Formula & System & Theory & Remark & Transition level above valence band of Si0.25Ge0.75 (-2/-3) [eV] \\
\hline
Si vacancy near the SiO$_2$ interface with fully relaxed (001)-oriented Si$_{0.25}$Ge$_{0.75}$ & 1.0 Å into the Si0.25Ge0.75 from interface 1, at a site bonded to 1 Ge + 1 O + 2 Si & HISS & one site in one model; one charge is only metastable; the defect moves or rebonds away from this site; includes a wider rearrangement of the stack; its rebonding leaves an atom further out short of a bond; not converged with the cell's size; the same calculation in HSE06 missed its lab check & 2.44 \\